| Compound | Functional | Remark | Result |
|---|---|---|---|
| gas-phase dissociative electron attachment e⁻ + AlMe2(SiMe3) → AlMe2⁻ + SiMe3 | PBE0-D3(BJ)//ωB97X-D3(BJ) | not checked against measurements | thermochemical threshold at 0 K 2.05 eV |
| CH3CCH3(ads) → CH3CCH2(ads) + H(ads) on CoSi(100) with mixed Co/Si termination | rev-vdW-DF2 | - | length of the breaking C-H bond in the transition state 1.75 Å; modulus of the imaginary harmonic frequency of the transition structure on a rigid slab 553 1/cm; q_ads(TS), net Bader charge -0.80 e; ZPVE correction to the forward barrier height -0.10 eV |